## a free-standing (100) film of 8 cation layers cut from rock salt (Fm-3m) MgO, 2×2 cell, with 1 NH3 taken up on each face per 35 Å² cell
one-shot HSE06 on r2SCAN+rVV10 orbitals and geometries results
remark: not checked against measurements; sensitive to the arrangement of H; the k-mesh can miss a band edge
ionization energy averaged over both surfaces: 4.75 eV
Eea averaged over the two sides: 0.79 eV
calculated Eg (counting any surface states): 3.96 eV

## the second transition state in the aqueous cleavage of the Si-Si bond of Si(GeH3)(SiH3)(OH)-SiH3 (a cluster model of SiGe) by water, 3 further explicit waters, in pure water, direct path with no adduct; at this point: H transfer
B3LYP-D4/C-PCM results
length of the Si–Si bond to the leaving group: 4.022 Å
magnitude of the imaginary vibrational frequency: 847 cm-1

## pristine Ru(0001), reaction Ru(tmm)(CO)3 → C7H5O3Ru* + H* (by C-H scission; Ru(tmm)(CO)3 = tricarbonyl(trimethylenemethane)ruthenium) at a full inhibitor layer of thiophene (bound by thiophene → C4H4S*; 2.5 per nm²), simulation cell cross-section 1.57 nm²
r2SCAN+rVV10 results
remark: not checked against measurements
energy of the transition state with respect to the separated reactants: 0.32 eV
surface reaction barrier starting from the adsorbed state: 1.18 eV
increase in TS energy caused by the inhibitor, relative to the uninhibited surface, each at its best site: 3.95 eV
energy of the adsorbed products relative to the separated reactants: -0.14 eV

## SiHCH3* → SiCH3* + H* on the Si-terminated tetragonal MoSi2(112) surface
optB88-vdW//rev-vdW-DF2 results
remark: not checked against measurements; the surface itself rearranges
reaction energy for separately adsorbed reactants and products: -0.17 eV

## amorphous In-Zn oxide (In:Zn = 1:1), 36 Zn atoms, defect-free, quenched sample 1
HSE06 on r2SCAN geometries results
remark: such values missed their lab check; a learned potential made the glass
mean absolute ⁶⁷Zn NQCC (C_Q) over all Zn nuclei: 23.2 MHz
mean absolute value of C_Q (e²qQ/h) for ⁶⁷Zn in the 33 ZnO4 polyhedra: 23.2 MHz
mean absolute value of C_Q (e²qQ/h) for ⁶⁷Zn in the 3 ZnO5 polyhedra: 23.3 MHz

## pristine Cu(111), reaction [C8H17S]* + Ru(EtCp)2 → EtCp* + [C8H17S]Ru(EtCp) (Ru(EtCp)2 = bis(ethylcyclopentadienyl)ruthenium) at a full inhibitor layer of 1-octanethiol (bound by OctSH → C8H17S* + ½ H2; 6.1 per nm²), less one molecule per cell,, simulation cell cross-section 1.48 nm²
optB88-vdW//r2SCAN+rVV10 results
remark: not checked against measurements; a higher saddle may lie on the way; an inhibitor lifts off the surface, over an unknown barrier; from a constrained structure, not a true saddle; includes a rearrangement of the surface; the top may be a constrained point on the way into the layer
energy of the transition state with respect to the separated reactants: 1.73 eV

## (10-10) face of AlN with all outermost Al singly NH2-terminated and all outermost N singly H-terminated, reaction N-AlMe2* + NH2 → N-AlMe(CH2)* + NH3 (hydrogen abstraction by a radical; following N-H* + AlMe3 → N-AlMe2* + CH4; the grafted Al is bonded to one N and one NH2 of the surface), slab area 0.93 nm² per cell
HSE06-D3(BJ)//r2SCAN+rVV10 results
remark: not checked against measurements
reaction energy with reactants and products at infinite separation: -0.50 eV
ΔE (separated reactants → adsorbed products, before desorption): -0.70 eV
gaseous product desorption energy: 0.20 eV

## LaPdIn2 (Cmcm), r2SCAN structure, axes a < c < b
PBEsol results
⟨vF⟩: 3.76 ×10⁵ m/s

## (-111)-oriented monoclinic HfO2 after surface hydroxylation (2.3 × 10¹⁴ terminal and 2.3 × 10¹⁴ bridging OH groups/cm²), N atom (in C6H18N3Zr; bonded to 2 C and Zr, and to Hf of the surface; one of 2 alike) of the adsorbed product of the step O-H* + Zr(NMe2)4 → O-Zr(NMe2)3* + HNMe2, θ = 0.76 nm⁻²
HSE06 ΔSCF on r2SCAN+rVV10 geometries results
remark: not checked against measurements; the product may have lower forms
N 1s XPS chemical shift referenced to nitrogen bonded to 2 C and Zr in gaseous tetrakis(dimethylamido)zirconium(IV): 0.25 eV

## neutral B atom interacting with a neutral Rh atom in vacuum, zero of energy at infinitely separated atoms, lowest electronic state obtained
scalar-relativistic PBE0 results
remark: not checked against measurements
V(r = 0.125 Å): 10302.5 eV
V(r = 0.15 Å): 7459.8 eV
V(r = 0.2 Å): 4398.8 eV
V(r = 0.25 Å): 2820.3 eV
V(r = 0.3 Å): 1860.6 eV
V(r = 0.35 Å): 1263.5 eV

## amorphous form of Ga2O3, O atom (of a hydroxyl; neighbours Ga at 1.92 Å (which has 4 O), Ga at 2.06 Å (5 O); H at 0.981 Å; 0.98 Å from the defect) at interstitial H (charge -1; as a hydroxyl; nearest metals Ga at 2.4 Å, Ga at 2.5 Å, Ga at 2.5 Å, Ga at 2.6 Å and Ga at 2.9 Å)
HSE06 on r2SCAN geometries results
remark: such values missed their lab check; a learned potential made the glass; metals trap two of the electrons, and in HSE06 such forms are almost never as stable as charge +1
¹⁷O QCC (C_Q): 6.36 MHz
quadrupolar asymmetry: 0.73

## monoclinic O2Zr, tin in an interstitial position, in the lowest-energy configuration along its migration path
HSE06 results
remark: a rival form or path lies close; not checked against measurements
relaxation volume in charge state 0: 18.4 Å^3

## reaction cyclo[C(CH2CH3)(SiH2)CHCHCHCH]* → (EtCp)* + SiH2* on Ni/Si-terminated NiSi(010) (axes b < a < c)
harmonic transition-state theory on r2SCAN+rVV10//rev-vdW-DF2 results
remark: the same calculation in rev-vdW-DF2 missed its lab check on barriers
log10(k1/s⁻¹), forward step, T = 200 °C: 5.2
log10(k1/s⁻¹), forward step, T = 300 °C: 6.6
log10(k1/s⁻¹), forward step, T = 400 °C: 7.6
log10 of the backward rate constant in site⁻¹ s⁻¹ at 300 °C and unit coverages: 0.6

## amorphous In-Ga-Zn oxide (In:Ga:Zn = 1:1:2), O atom (of a hydroxyl; neighbours Zn at 1.92 Å (which has 4 O), Zn at 2.01 Å (4 O), In at 2.45 Å (6 O); H at 0.988 Å; 0.99 Å from the defect) at interstitial H (charge +1; as a hydroxyl; nearest metals Zn at 2.3 Å, Zn at 2.5 Å, Ga at 2.5 Å, In at 2.9 Å and Ga at 3.0 Å)
r2SCAN ΔSCF results
remark: a learned potential made the glass; without the cell's charged background, about 0.2 eV higher per unit of positive charge
oxygen 1s core-level binding energy minus its mean value in the film without defects: 1.10 eV

## aqueous cleavage of the B-O bond of [B(OH)F2-OSiH3]⁻ (a cluster model of borosilicate glass) by water, 3 further explicit waters, in pure water, dissociative path
ωB97M-V/SMD//B3LYP-D4 results
remark: this method missed its lab check
G(reactant complex) − G(separated reactants) at 25 °C: 14.7 kJ/mol
G(intermediate) − G(separated reactants) at 25 °C (bond cleaved, no new bond in its place): 90.1 kJ/mol
Gibbs free energy of the product complex relative to the separated reactants at 25 °C: 25.4 kJ/mol

## amorphous form of InGaZnO4, O atom (bonded to 1 In and 2 Ga; 2.82 Å from the defect) at an O vacancy holding one H (charge +1; as H on metal; the missing O was bonded to 3 In and 1 Zn; nearest metals Zn at 2.1 Å, In at 2.1 Å, In at 2.6 Å, In at 2.8 Å and Ga at 3.0 Å)
r2SCAN results
remark: such values missed their lab check; a learned potential made the glass; the structure isn't a minimum in HSE06
¹⁷O QCC (C_Q): 5.42 MHz
quadrupolar asymmetry: 0.07

## Al3N4Y (Cm, no. 8), chromium atom occupying an aluminum lattice site, ordered compound, not a random alloy, Wyckoff site 2a, 4 × N at d_avg = 1.95 Å
HSE06 results
shortest Cr–N bond length, q = +3: 1.71 Å
Cr off-site displacement, q = +3: 0.25 Å
shortest Cr–N bond length, q = +1: 1.79 Å
Cr off-site displacement, q = +1: 0.06 Å
shortest Cr–N bond length, q = 0: 1.88 Å
Cr off-site displacement, q = 0: 0.08 Å

## c-Si, osmium in an interstitial position, global-minimum configuration found for each charge state
HSE06 results
(+1/0) charge transition level above the VBM at -1.5% hydrostatic volume change: 0.349 eV
(+1/0) charge transition level above the VBM at +1.5% hydrostatic volume change: 0.360 eV
charge transition level ε(+1/0) relative to the VBM at -2% biaxial strain in the (001) plane, most favorable defect orientation: 0.311 eV
charge transition level ε(+1/0) relative to the VBM at +2% biaxial strain in the (001) plane, most favorable defect orientation: 0.234 eV
(+1/0) charge transition level above the VBM at -1% strain under uniaxial stress along [110], most favorable defect orientation: 0.294 eV
(+1/0) charge transition level above the VBM at +1% strain under uniaxial stress along [110], most favorable defect orientation: 0.327 eV

## ferroelectric LiO3Ta (R3c, no. 161), molybdenum atom occupying a tantalum lattice site, μi = μi(pure element) for every species
rev-vdW-DF2 with HSE06 band edges results
remark: not checked against measurements
formation energy (EF = Eg/2): 3.04 eV
defect charge state q (EF at midgap): 1 e

## imidazole adsorbed on amorphous Al2O3 with 7.2 OH per nm², 0.90 intact molecules per nm²
RPBE-D3//r2SCAN+rVV10 results
remark: not checked against measurements; one small patch, and a learned potential made the glass; the surface is metastable, as it has a lower form
binding energy to the surface (negative if bound): -1.43 eV

## δ3-MoN
rev-vdW-DF2 results
energy difference E(P63/mmc) − E(this phase): 0.012 eV atom⁻¹

## gaseous Zn(SMe), name: (methanethiolato)zinc
ωB97X-D3(BJ) results
zero-point energy: 1.055 eV
lowest harmonic vibrational wavenumber: 87 cm-1
largest harmonic wavenumber: 3164 cm-1

## ionizing collision of an electron with a free RhH2Cl molecule producing RhHCl + H⁺ + 2e
PBE0-D3(BJ)//ωB97X-D3(BJ) results
remark: not checked against measurements; a species has a lower, rearranged form
thermochemical threshold Eth(0 K): 16.25 eV

## Rh (Fm-3m, no. 225), freestanding 0.4-nm-thick (110)-oriented thin film, 3-monolayer film, J ∥ [1-10], 300 K
PBEsol on rescaled r2SCAN geometries results
remark: not checked against measurements; functionals differ widely on its moments
width-normalized ballistic conductance at ΔEF = -0.2 eV: 9.81 G₀/nm
width-normalized ballistic conductance at ΔEF = -0.1 eV: 9.29 G₀/nm
width-normalized ballistic conductance at ΔEF = +0.1 eV: 11.0 G₀/nm
width-normalized ballistic conductance at ΔEF = +0.2 eV: 12.0 G₀/nm